Computed values

wurtzite SiGe (P63mc), (11-20) surface, 7.9 Å film, hydrogen-capped
functional: MS2
remark: doubtful: it includes the strain energy of another functional's geometry
surface energy relative to the bulk and H2 molecules: 0.141 J/m²